Simulation summary

compound	case	functional	remark	transition level above valence band of amorphous ZrO2 (+2/+1) [eV]
an O vacancy near the interface of amorphous ZrO2 on amorphous Al2O3	5.2 Å into the amorphous Al2O3 from interface 2, at a site bonded to 3 Al	DFT (r2SCAN)	one site in one model; a metastable level in HSE06; a lower structure may be missing; the same calculation in HSE06 missed its lab check	3.33